Computed values

## Nb (No. 229), point defect Na_Nb
r2SCAN results
remark: not checked against measurements
solution energy (against bulk Na): 2.99 eV

## NiSi (No. 62), migration of the Br interstitial, at rest Br takes a site of Si and pushes that atom out
PBEsol on rescaled r²SCAN geometries results
remark: not checked against measurements; the small cell strains the interstitial, raising its energy; the small cell strains the saddle, raising its energy; reaching this path from the most stable site may cost more
migration barrier for diffusion in three dimensions (without zero-point energy): 2.24 eV
migration barrier for diffusion in three dimensions (with zero-point energy from r2SCAN): 2.24 eV

## baddeleyite (ZrO2), C_O-Ti_Zr pair, charge +1, spin 1/2, on the O site with 3 Zr at a mean 2.09 Å, about C1 symmetry, nucleus: Ti with 1 C at 1.97 Å and 6 O at 1.98 to 2.28 Å, part of the defect, 1.97 Å from the atom with the most spin
r²SCAN on HSE06 geometries results
remark: this charge is never the stable one
net spin on the atom (in its Voronoi cell): 0.100 electrons

## Si-site N complexed with H in the vicinity of the Si(001)–HfO2 interface, 1.8 Å into the Si from interface 1, the upper (001) face of Si against HfO2
HISS results
remark: one site in one model; includes a wider rearrangement of the stack; its depth differs with its charge; not checked against measurements
binding energy (positive if bound) relative to a free H atom (charge 0 before and after): 5.20 eV
binding energy (positive if bound) relative to a free H atom (Fermi level at the VBM of Si): 4.43 eV
binding energy (positive if bound) relative to a free H atom (Fermi level at mid-gap of Si): 3.73 eV
binding energy (positive if bound) relative to a free H atom (Fermi level at the CBM of Si): 3.02 eV

## baddeleyite-type HfO2, Nb_Hf-Vac_O pair, charge +1, on the O site with 4 Hf at 2.14 to 2.25 Å
r2SCAN results
remark: such values missed their lab check
initial-state O 1s binding-energy shift from the perfect crystal (one atom 2.0 Å from the defect's centre): 0.52 eV
initial-state O 1s binding-energy shift from the perfect crystal (one atom 2.1 Å from the defect's centre): 0.63 eV
initial-state O 1s binding-energy shift from the perfect crystal (one atom 2.2 Å from the defect's centre): 0.29 eV
initial-state O 1s binding-energy shift from the perfect crystal (one atom 2.4 Å from the defect's centre): 0.86 eV
initial-state O 1s binding-energy shift from the perfect crystal (one atom 2.7 Å from the defect's centre): 0.44 eV
initial-state O 1s binding-energy shift from the perfect crystal (one atom 3.0 Å from the defect's centre): 0.39 eV

## heavily doped InSb (F-43m) with 6.25% substitution of Sb by C ([C] = 9.0×10²⁰ cm⁻³), periodic array of neutral dopants, at the undoped r2SCAN+rVV10 lattice
r2SCAN results
remark: the same calculation in HSE06 missed its lab check
change from spin-orbit coupling in the optical effective mass (undoped host with as many holes in rigid bands): 28 %

## pseudomorphic Al0.25Ga0.75N layer on a GaN(0001) substrate, Al atom (bonded to 4 N at 1.87 to 1.91 Å; 2.3 Å from the defect's centre; 0.9 Å into the Al0.25Ga0.75N from the interface at the N face (000-1) of GaN) at interstitial H (charge +1; 2.3 Å into the Al0.25Ga0.75N from the interface at the N face (000-1) of GaN) in a stack
r²SCAN ΔSCF on HSE06 geometries results
remark: atoms' shifts narrowly missed their lab check; one small model of the interface; the alloy is an ordered stand-in; the frozen core made Al's shifts 12% off in test molecules
core-level Al 2p binding-energy shift (relative to the mean line inside the Al0.25Ga0.75N without the defect): 0.35 eV

## beta-Ga2O3 (No. 12), point defect Pt_Ga, charge -1, on the Ga site with 6 O at 1.94 to 2.07 Å
r2SCAN results
Bader charge of O (mean over 3 atoms 2.0 Å from the defect's centre): -1.19 e
Bader charge of O (one atom 2.1 Å from the defect's centre): -1.20 e
Bader charge of O (one atom 2.6 Å from the defect's centre): -1.29 e
Bader charge of O (one atom 2.7 Å from the defect's centre): -1.28 e
Bader charge of Ga (mean over 3 atoms 3.1 Å from the defect's centre): 1.99 e
Bader charge of Ga (one atom 3.2 Å from the defect's centre): 2.00 e

## vapor-phase ligand metathesis of Hf(CH3)F3 with Al(CH3)3 giving Hf(CH3)2F2 and Al(CH3)2F
collision-limit rate theory on PW6B95-D3(BJ)//ωB97X-D3(BJ) results
remark: not checked against measurements; no saddle was found, and the real rate may be far lower; the pair may be trapped as a complex
log10 of an upper bound on the rate constant in cm³ molecule⁻¹ s⁻¹ (100 °C, high-pressure limit): -11.8
log10 of an upper bound on the rate constant in cm³ molecule⁻¹ s⁻¹ (200 °C, high-pressure limit): -11.1
log10 of an upper bound on the rate constant in cm³ molecule⁻¹ s⁻¹ (300 °C, high-pressure limit): -10.7
log10 of an upper bound on the rate constant in cm³ molecule⁻¹ s⁻¹ (400 °C, high-pressure limit): -10.3

## a-In-W-Zn-O (In:W:Zn = 3:1:2) containing an H_i defect, charge -1, with H bonded to In at 1.73 Å, In at 2.43 Å, and 2.47 Å from the nearest O
r2SCAN results
remark: a learned potential made the glass; this method's wavenumbers just missed their lab check
highest harmonic wavenumber of H: 1801 cm-1
Bader charge of H: -0.39 e

## NiAl (No. 221), point defect Ir_Al, rich limits set by the pure elements or spontaneous vacancies, ignoring other compounds
r2SCAN results
remark: not checked against measurements
solution energy (Ni-rich, Ir from bulk Ir): 0.18 eV
solution energy (Al-rich, Ir from bulk Ir): 1.23 eV

## amorphous In-Ga-Zn oxide (In:Ga:Zn = 1:2:1), H atom (of a hydroxyl; nearest O at 0.983 and 1.79 Å; its O has Zn at 2.06 Å (which has 4 O), In at 2.20 Å (6 O), In at 2.32 Å (6 O)) at interstitial H (charge +1; as a hydroxyl; nearest metals Zn at 2.4 Å, Ga at 2.4 Å, In at 2.6 Å, In at 2.6 Å and In at 2.7 Å)
r2SCAN results
remark: such values missed their lab check, which had only other elements; a learned potential made the glass
quadrupole coupling C_Q of ²H: 0.235 MHz
field-gradient asymmetry η: 0.02

## Ru (P63/mmc), randomly placed Zn atoms on Ru sites, 6.2 per 100 lattice sites
PBEsol results
shortest distance from Zn to the nearest Zn: 2.62 Å
shortest distance from Zn to the nearest Ru: 2.62 Å
shortest distance from Ru to the nearest Ru: 2.56 Å

## the reaction SiHN(C(CH3)(NCH3))(CH3)* → Me-amd* + SiH* on Co/Si-terminated CoSi2(110), Me-amd: N,N'-dimethylacetamidinate
r²SCAN+rVV10//rev-vdW-DF2 results
remark: the same calculation in rev-vdW-DF2 missed its lab check; the barrier may be too low, as DFT didn't follow the whole path; an earlier saddle may be higher
activation barrier from the adsorbed reactant: 0.29 eV

## amorphous gallium zinc oxide with an atomic Ga:Zn ratio of 1:2, O atom (of a hydroxyl; neighbours Ga at 1.85 Å (which has 4 O), Zn at 2.00 Å (4 O), Zn at 2.32 Å (5 O); H at 1.002 Å; 1.0 Å from the defect) at interstitial H (charge +1; as a hydroxyl; nearest metals Zn at 2.2 Å, Ga at 2.5 Å, Zn at 2.5 Å, Zn at 2.9 Å and Ga at 3.0 Å)
LAK ΔSCF on r²SCAN geometries results
remark: a learned potential made the glass; without the cell's charged background, about 0.2 eV higher per unit of positive charge
core-level O 1s binding-energy shift (relative to its element's mean in the defect-free film): 1.21 eV

## single adsorbed nickel atom on (111)-oriented rhodium strained 1.5% in biaxial tension
r²SCAN+rVV10 results
remark: this method missed its lab check on metal adatoms; the slab's magnetism may be an artefact
adsorption energy from the free atom (negative if bound): -3.813 eV